Computed values

- α-cristobalite SiO2(101) with 4.9 single silanols per nm², reaction O-Hf(NEt2)3* + H2O + H2O → O-Hf(NEt2)2(OH)* + HNEt2 + H2O (co-reactant's ligand exchange; following O-H* + Hf(NEt2)4 → O-Hf(NEt2)3* + HNEt2; the grafted Hf is bonded to one O and one OH of the surface), 1.63 nm² cell: RPBE//r2SCAN+rVV10 (remark: not checked against measurements; other bonds change too) energy of reaction between isolated reactants and isolated products -1.88 eV, reaction energy from separated reactants to adsorbed products, before desorption -1.33 eV, E(both gaseous products desorbed) − E(both adsorbed) -0.55 eV